DFT results

According to r²SCAN+rVV10, the reaction O-H* + B(OMe)3 → O-B(OMe)2* + MeOH (first ligand exchange) on α-cristobalite SiO2(101) with 4.9 single silanols per nm² (1.63 nm² cell) has a top of the slab's occupied states referenced to vacuum before the step of -8.31 eV, an E_LUMO − E_vac of the slab before reaction of -1.59 eV and a surface-normal dipole of the simulation cell at the TS minus that of the surface before reaction (positive outwards) of 0.29 e Å.